DFT results

Formula & Space group & System & Theory & Remark & Result \\
\hline
bare W(110) surface & - & HfCl4 adsorbed on a full inhibitor layer of dichlorodimethylsilane (bound by SiMe2Cl2 → SiC2H6* + 2 Cl*; 2.0 per nm²), less one molecule per cell,, supercell area of 1.48 nm² & r²SCAN+rVV10 & not checked against measurements; the inhibitors move aside, over an unknown barrier & molecular adsorption energy (negative if bound) -2.94 eV \\
Co-substituted polar orthorhombic HfO$_{2}$ with Co on 9.38% of cation sites and 4.69% of the O sites vacant to compensate it & - & cell relaxed to zero stress, single Hf$_{29}$Co$_{3}$O$_{61}$ SQS, lowest-energy polarization inversion path found with no imposed uniformity, 32 f.u. & DFT-LDA & not checked against measurements & switching barrier 7.8 meV per formula unit \\
β-Ga2O3 (C2/m) with Sn on 8.33% of the Ga sites (3.2×10²¹ cm⁻³) & - & periodic array of neutral dopants, site beside 6 O, at the undoped r2SCAN lattice, site symmetry m & r2SCAN meta-GGA & not checked against measurements & mean nearest-neighbor distance of Sn 2.076 Å; shortest nearest-neighbor distance of Sn 2.034 Å; longest nearest-neighbor distance of Sn 2.125 Å; displacement of Sn from the lattice site 0.05 Å; mean nearest-neighbor distance of the replaced atom in the undoped host 1.998 Å; mean linear lattice strain if the cell were freed 1.342 % \\
amorphous phase of In-Ga-Zn-O with 3:1:1 cation stoichiometry & - & O atom (bonded to 3 In and 1 Ga at 2.01 to 2.27 Å), quenched sample no. 3, free of defects & HSE06 on r²SCAN geometries & such values missed their lab check; a learned potential made the glass & quadrupole coupling C_Q of ¹⁷O 2.90 MHz \\
gas-phase dissociative ionization e⁻ + SnMe3(O2CH) → SnMe3⁺ + O2CH + 2 e⁻ & - & - & ωB97M-V//ωB97X-D3(BJ) & not checked against measurements & thermochemical threshold energy at 0 K 10.62 eV \\
CHCCHCHC* on Ni(111) & - & - & optB88-vdW//rev-vdW-DF2 & the same calculation in rev-vdW-DF2 missed its lab check & formation energy (against CH4(g) and H2(g)) 5.48 eV \\
3-layer stack of MoSi2N4 in AbBcBbA CaAbAaC AcCbCcA stacking & - & site letters run upward through the stack, cations lowercase and anions uppercase & rev-vdW-DF2 & not checked against measurements & mean electrostatic potential at layer 2's atoms minus layer 1's (from the bottom) -127.4 mV; mean electrostatic potential at layer 3's atoms minus layer 2's (from the bottom) -4.0 mV \\
m-HfO$_{2}$ & - & As atom occupying an O lattice site ($\mathrm{As_{O}}$), O site with CN = 3, As off-center, q = -1, defect conc. 1E20/cm3, excl. free-carrier scattering, direction-averaged & r²SCAN + T-matrix and Boltzmann transport & this method missed its lab check on dopants that give free carriers; the defect's scattering is probably a little low; the host's anharmonic force constants fit less well than usual & lattice thermal conductivity at 300 K (free paths limited by boundaries to 20 nm) 4.32 W/(m K); lattice thermal conductivity at 300 K (free paths limited by boundaries to 100 nm) 6.13 W/(m K); lattice thermal conductivity at 300 K (free paths limited by boundaries to 1000 nm) 8.30 W/(m K) \\
TiO$_{2}$:Ta,N (rutile, 1 Ta_Ti + 1 N_O in 8 f.u.) & - & minimum-energy arrangement among those tried, cell and ions relaxed to zero stress, Cm, a ≤ b along the undistorted rutile axes, single-domain state, fixed cell, 0 K & r²SCAN+rVV10 with PBEsol's Born charges and ε∞ & this method missed its lab check; the cell is polar, so this may be a frozen ferroelectric's response; undoped rutile TiO2 comes out much too soft & permittivity between fields of ±1 MV/cm (along c) 161; polarization induced by 1 MV/cm (along c, in the stiffer sense) 12.56 μC/cm²; energy density stored at 1 MV/cm (along c, in the stiffer sense) 5.87 J/cm³; polarization induced by 1 MV/cm (along c, in the softer sense) 15.70 μC/cm²; energy density stored at 1 MV/cm (along c, in the softer sense) 7.63 J/cm³ \\
baddeleyite (ZrO$_{2}$) & - & interstitial N atom ($\mathrm{N_{i}}$), charge 0, spin 1/2, about C1 symmetry, nucleus: Zr with 7 O at 2.08 to 2.32 Å and 1 N at 2.22 Å, 2.22 Å from the atom with the most spin & PBEsol on HSE06 geometries & this charge is never the stable one & quadrupole coupling eQVzz/h of ⁹¹Zr 29.3 MHz; net spin on the atom (in its Voronoi cell) -0.008 electrons \\
amorphous phase of In-Ga-Zn-O with 2:1:2 cation stoichiometry & - & Zn atom (bonded to 4 O; 3.60 Å from the defect) at interstitial H (charge +1; as a hydroxyl; nearest metals In at 2.5 Å, Zn at 2.7 Å, In at 2.8 Å, Ga at 2.9 Å and In at 3.1 Å) & LAK on r²SCAN geometries & such values missed their lab check; a learned potential made the glass & quadrupole coupling C_Q of ⁶⁷Zn 16.9 MHz \\
(110) surface of molybdenum with a 2×1 superstructure of oxygen in threefold hollows at half-monolayer coverage & - & C atom (in C8H24N4Ta; bonded to 3 H and N; one of 8 alike) of reacted Ta(NMe2)5 (split into C8H24N4Ta (on Mo and O) and C2H6N (on Mo)), surface coverage 0.89 nm⁻² & r²SCAN ΔSCF on r²SCAN+rVV10 geometries & its lab check passed, but had no case like this; other products may be lower & core-level C 1s binding energy (from the Fermi level, calibrated to one measured line) 285.46 eV \\
amorphous phase of In-Ga-Zn-O with 1:3:6 cation stoichiometry & - & O atom (bonded to 1 Ga and 2 Zn; to 1 Ga and 3 Zn without the defect; 3.91 Å from the defect) at interstitial H (charge +1; as a hydroxyl; nearest metals Ga at 2.4 Å, In at 2.6 Å, In at 2.6 Å, Zn at 2.7 Å and Zn at 2.9 Å) & LAK on r²SCAN geometries & such values missed their lab check; a learned potential made the glass & quadrupole coupling C_Q of ¹⁷O 4.65 MHz \\
InGaZnO$_{4}$ quenched into the amorphous state at 3 K ps⁻¹ & - & Ga atom (neighbours O at 1.88, 1.90, 1.92, 2.06 and 2.19 Å; nearest metal In at 2.95 Å; 3.43 Å from the defect) at an O vacancy (charge +2; the missing O was bonded to 2 In and 2 Ga; nearest metals Ga at 2.0 Å, Ga at 2.3 Å, In at 2.5 Å, In at 2.5 Å and Ga at 3.0 Å) & LAK ΔSCF on r²SCAN geometries & not checked against measurements; a learned potential made the glass; without the cell's charged background, about 0.2 eV higher per unit of positive charge & core-level Ga 2p binding-energy shift (relative to its element's mean in the defect-free film) 0.70 eV \\
vitreous Zr$_{2}$Al$_{2}$O$_{7}$ & - & reaction Zr-O + H2O → Zr-OH + H-O of one molecule with one Zr-O bond, at one 2.28 Å bond picked as typical, with the attacked Zr bonded to 8 O, and the leaving O to 2 Al and 2 Zr at angles of 99°, 102° and 135° to the bond, with the molecule beside it, before it reacts & r²SCAN+rVV10 & a learned potential made the glass; other bonds change too & distance from the attacked Zr to the leaving O 2.34 Å; distance from the attacked Zr to the molecule's O 2.25 Å; distance from the molecule's O to the transferred H 1.01 Å; distance from the leaving O to the transferred H 2.77 Å \\
reaction AlH(EtCp)* → AlH* + (EtCp)* on Al/Ni-terminated NiAl(110) & - & - & rev-vdW-DF2 & - & Al-C distance in the transition state (breaking bond) 2.40 Å; magnitude of the transition state's imaginary frequency (rigid slab) 131 cm-1; net Bader charge on the adsorbate in the transition state 0.21 e; zero-point correction to the forward barrier -0.09 eV \\
dissociation of gaseous MoO$_{2}$Cl$_{2}$(AsH$_{3}$) into MoO$_{2}$Cl$_{2}$ and AsH$_{3}$ & - & - & B2GP-PLYP-D3(BJ)//ωB97X-D3(BJ) & not checked against measurements & bond dissociation energy at 0 K 0.22 eV \\
gas-phase dissociative ionization e⁻ + TeMe(CF3) → TeMe + CF3⁺ + 2 e⁻ & - & - & PBE0-D3(BJ)//ωB97X-D3(BJ) & not checked against measurements & thermochemical threshold energy at 0 K 11.23 eV \\
gas-phase reaction CH3C(O)OH + Si(OH)(OSiH3)3 → H2O + Si(OSiH3)3(OC(O)(CH3)) & - & second reactant: a molecular model of a lone silanol; surface modeled: silica & transition-state theory with Eckart tunneling on PW6B95-D3(BJ)//ωB97X-D3(BJ) & not checked against measurements & log10 of the rate constant in cm³ molecule⁻¹ s⁻¹ (100 °C, high-pressure limit) -21.9; log10 of the rate constant in cm³ molecule⁻¹ s⁻¹ (200 °C, high-pressure limit) -21.0; log10 of the rate constant in cm³ molecule⁻¹ s⁻¹ (300 °C, high-pressure limit) -20.3; log10 of the rate constant in cm³ molecule⁻¹ s⁻¹ (400 °C, high-pressure limit) -19.8 \\
gas-phase reaction H2O + Si(O)(OSiH3)2 → Si(OH)2(OSiH3)2 & - & second reactant: a molecular model of a silanone, which is an Si=O; surface modeled: silica & PW6B95-D3(BJ)//ωB97X-D3(BJ) & not checked against measurements & reaction enthalpy at 298 K -293.6 kJ/mol \\
wurtzite GaN & P6$_{3}$mc, #186 & Sc atom occupying a Ga lattice site ($\mathrm{Sc_{Ga}}$), defect charge q = 0, orientation-averaged & HSE06 (partly with r²SCAN force constants) + T-matrix and Boltzmann transport & the same calculation in r2SCAN missed its lab check; from a small supercell, whose images affect the defect strongly & threshold defect concentration (lowering the lattice thermal conductivity at 300 K by 10%) 2.8e+19 cm⁻³; threshold defect concentration (lowering the lattice thermal conductivity at 300 K by 50%) 3.6e+20 cm⁻³ \\
V_Zr on the Si/Zr-terminated (001) surface of CrB-type ZrSi & - & surface reconstruction not considered & DFT (PBEsol) & the same calculation in r2SCAN missed its lab check on pure metals' adatoms; uses lower magnetic states in which it wasn't relaxed; this ideal face wouldn't be stable in equilibrium & migration barrier (along [100]) 2.45 eV; activation energy of diffusion, formation plus migration (along [100], stoichiometric crystal at 300 °C) 3.17 eV \\
Pt substituting for one Rh atom at a depth of 3.7 Å in Rh(100) & - & - & RPBE on rescaled rev-vdW-DF2 geometries & the same calculation in rev-vdW-DF2 missed its lab check on pure metals & substitution energy (Pt taken from solid Pt, Rh returned to solid Rh) -0.07 eV \\
bare Co(0001) & - & 3-hexyne adsorbed, 0.84 nm² cell & RPBE//r²SCAN+rVV10 & not checked against measurements & molecular adsorption energy (negative if bound) -1.28 eV \\
(01$\bar{1}$2) InF$_{3}$ surface & - & reaction In* + 3 F* + 3 Ga(NMe2)3(g) → In vacancy + In(NMe2)3(g) + 3 GaF(NMe2)2(g) at a top In atom (originally bonded to 6 F), cell area 1.17 nm² & rev-vdW-DF2//r²SCAN+rVV10 & r2SCAN+rVV10 missed its lab check on which materials etch & overall reaction energy per atom removed 3.84 eV \\
a 2-atom Rh cluster on Ru(0001), with a quarter layer of O in hcp hollows (2×2) & - & lowest form found, unreacted with the surface & r²SCAN+rVV10 & this method missed its lab check; the slab's magnetism may be an artefact & energy per atom relative to the bulk metal 1.42 eV; binding energy per atom against free atoms (positive if bound) 4.36 eV \\
single-silanol-terminated (101) surface of α-cristobalite SiO$_{2}$ with a hydroxyl density of 4.9 nm⁻² & - & etch step (*O)3SiF + CH3F(g) → (*O)2SiF2 + *OCH3 (CH3F breaking the Si-O back bond), in-plane cell area of 1.63 nm² & transition-state theory on HSE06-D3(BJ)//r²SCAN+rVV10 & r2SCAN+rVV10 missed its lab check on barriers & log10 of the rate of crossing the barrier in s⁻¹ (from the gas at 1 Torr, per free site, 25 °C) -42.6; log10 of the rate of crossing the barrier in s⁻¹ (from the gas at 1 Torr, per free site, 250 °C) -23.5; log10 of the rate of crossing the barrier in s⁻¹ (from the gas at 1 Torr, per free site, 600 °C) -13.0; log10 of the rate constant of crossing the barrier in s⁻¹ (from the adsorbed state, 25 °C) -38.8; log10 of the rate constant of crossing the barrier in s⁻¹ (from the adsorbed state, 250 °C) -17.2; log10 of the rate constant of crossing the barrier in s⁻¹ (from the adsorbed state, 600 °C) -5.6 \\
diamond cubic Si & Fd$\bar{3}$m, #227 & Al–C complex ($\mathrm{Al_{Si}}$–$\mathrm{C_{i}}$), charge 0, spin 1/2, about C2v symmetry, nucleus: Al with 1 C at 1.88 Å and 2 Si at 2.35 Å, part of the defect, 1.88 Å from the atom with the most spin & HSE06 hybrid DFT & the isotropic part lacks core polarization & principal ²⁷Al hyperfine value (smallest in size) -37.0 MHz; principal ²⁷Al hyperfine value (middle in size) -39.3 MHz; principal ²⁷Al hyperfine value (largest in size) -40.3 MHz \\
gas-phase reaction Al(CH3)I2 → AlI2 + CH3 & - & - & PBE0-D3(BJ) & not checked against measurements & reaction enthalpy at 298 K 319.1 kJ/mol; reaction entropy at 298 K and 1 bar 155 J/(mol K) \\
gaseous Ir(SiH3)(CO)2⁺ & - & doublet, cation of: dicarbonyl(silyl)iridium & ωB97X-D3(BJ) & - & zero-point energy 1.154 eV \\
a 6-atom Pd cluster on bare TiN(111), ending in Ti & - & lowest form found, unreacted with the surface & r²SCAN+rVV10 & this method missed its lab check; a larger cell may hold a lower, longer shape; the program warned about an electronic state; the slab's magnetism may be an artefact & binding energy per atom against isolated adatoms (positive if bound) 0.24 eV; energy to detach one atom as an isolated adatom 0.48 eV \\
a-Si$_{3}$N$_{4}$ slab terminated by NH$_{2}$ (4.3 nm⁻²) and NH (4.3 nm⁻²) & - & aniline adsorbed, supercell area of 1.16 nm² & r²SCAN+rVV10 & one patch of a glass that a learned potential made; the reference surface relaxed to a lower form; the slab has a lower form & change in the cell's dipole moment on adsorption (positive if its positive end points outward) -0.28 e Å; zero-point correction to the adsorption energy 0.04 eV; harmonic entropy of adsorption (250 °C, 1 bar) -172 J/(mol K) \\